DFT results

tetragonal (P42/nmc) Hf0.5Zr0.5O2, clamped to the polar phase's (011) plane at 0% biaxial strain, in its own lowest orientation, one quasi-random Hf16Zr16O64 cell by r²SCAN+rVV10 (remark: not checked against measurements) => average high-frequency dielectric constant ε∞ 4.91
HfO2 in the tetragonal P42/nmc phase with 6.25% calcium and 6.25% molybdenum substitution on the cation sublattice, fully relaxed Hf28Ca2Mo2O64 supercell, one special quasi-random structure by HSE (remark: not checked against measurements; the tetragonal cell is distorted, and is tetragonal only on average; the cell is held, and may deform if free) => average high-frequency dielectric constant ε∞ 4.46
monoclinic (P21/c) ZrO2 with Al on 12.5% of the cation sites and compensating vacancies on 3.12% of the O sites, with the dopants filling adjacent cation planes in turn, normal to the polar phase's a axis, no applied stress or strain, modeled with a Zr28Al4O62 cell by r²SCAN (remark: not checked against measurements) => average high-frequency dielectric constant ε∞ 4.61
bismuth-doped ZrO2, monoclinic P21/c polymorph, 18.8% cation-site substitution, 4.69% of O sites vacant as compensation, fully relaxed Zr26Bi6O61 supercell, one special quasi-random structure by GGA-PBEsol (remark: not checked against measurements) => average high-frequency dielectric constant ε∞ 5.64
polar orthorhombic ZrO2 (space group 29) with cation-site B at 6.25% and compensating O vacancies on 1.56% of the O sublattice, fully relaxed Zr30B2O63 supercell, one special quasi-random structure by r²SCAN+rVV10 (remark: not checked against measurements) => average high-frequency dielectric constant ε∞ 4.89
P21/c monoclinic Hf0.5Zr0.5O2 with 6.25% Al and 6.25% Gd cation-site substitution and 3.12% compensating O-site vacancies, fully relaxed Hf14Zr14Al2Gd2O62 supercell, one special quasi-random structure by r²SCAN+rVV10 (remark: not checked against measurements; a more distorted form of the stress-free monoclinic phase is lower) => average high-frequency dielectric constant ε∞ 4.56
50 cat% Zr-doped t-HfO2 (P42/nmc) with dopants filling, one after another, neighboring cation layers normal to the polar-phase a axis, no applied stress or strain, modeled with a Hf16Zr16O64 cell by r²SCAN (remark: not checked against measurements) => average high-frequency dielectric constant ε∞ 4.91
Ba-doped, O-deficient tetragonal HfO2 (P42/nmc) with Ba on 6.25% of cation sites and compensating vacancies on 3.12% of O sites, coherent with the (001) plane of the polar phase at +2% biaxial strain, in its own most stable orientation, one SQS supercell (Hf30Ba2O62) by GGA-PBEsol (remark: not checked against measurements; the tetragonal cell is distorted, and is tetragonal only on average) => average high-frequency dielectric constant ε∞ 5.01
Sc-doped, O-deficient tetragonal HfO2 (P42/nmc) with Sc on 12.5% of cation sites and compensating vacancies on 3.12% of O sites, coherent with the (111) plane of the polar phase at 0% biaxial strain, in its own most stable orientation, one SQS supercell (Hf28Sc4O62) by LDA (remark: not checked against measurements; the tetragonal cell is distorted, and is tetragonal only on average) => average high-frequency dielectric constant ε∞ 5.11
polar orthorhombic ZrO2 (space group 29) with cation-site Ba at 6.25% and compensating O vacancies on 3.12% of the O sublattice, fully relaxed Zr30Ba2O62 supercell, one special quasi-random structure by LDA (remark: not checked against measurements) => average high-frequency dielectric constant ε∞ 5.42
polar orthorhombic (Pca21) HfO2 with Gd on 3.12% of the cation sites and F on 1.56% of the anion sites, stress-free, one quasi-random Hf31GdO63F cell by r²SCAN (remark: not checked against measurements) => average high-frequency dielectric constant ε∞ 4.66
tetragonal HfO2 (P42/nmc) whose cation sites are 6.25% Gd and 6.25% Sc and whose O sites are 3.12% vacant for charge compensation, fully relaxed Hf28Gd2Sc2O62 supercell, one special quasi-random structure by LDA (remark: not checked against measurements; the tetragonal cell is distorted, and is tetragonal only on average) => average high-frequency dielectric constant ε∞ 5.09